crystal & space group & functional & result & experiment \\
\hline
α-Cu2O7V2 & - & r²SCAN+U & density 4.03 g/cc; decomposition energy ΔE_d (compound minus competing phases) 7 meV atom⁻¹ & density 3.969 g/cm³ (α, single crystal, measured density) \\
AsCaHTc & P4/nmm & r2SCAN & density 5.50 g/cc; cohesive energy of the solid 4.06 eV/atom; DOS at E_F 0.307 per eV per atom & - \\
CsAu & Fm-3m & PBE & density 5.34 g/cc; cohesive energy of the solid 2.19 eV/atom & CsAu (CsCl type, Pm-3m): density 7.065 g/cm³ \\
KMnO2 & Cmcm & r²SCAN+U+rVV10 & density 4.10 g/cc & - \\
F2NY2 & P-3m1 & r²SCAN+rVV10 & density 5.51 g/cc; decomposition energy ΔE_d (compound minus competing phases) 97 meV atom⁻¹; cohesive energy of the solid 6.19 eV/atom; DOS at E_F 0.24 per eV per atom & - \\
hexagonal BiF4Na & - & r2SCAN & density 6.51 g/cc; decomposition energy ΔE_d (compound minus competing phases) 14 meV atom⁻¹; cohesive energy of the solid 3.90 eV/atom & - \\
C2Cl2Th & Pmmn & r²SCAN+rVV10 & density 5.23 g/cc; decomposition energy ΔE_d (compound minus competing phases) 429 meV atom⁻¹; cohesive energy of the solid 5.91 eV/atom & - \\
Sr2Mn2O5 & Cmcm & r²SCAN+U & density 5.03 g/cc; decomposition energy ΔE_d (compound minus competing phases) 119 meV atom⁻¹ & - \\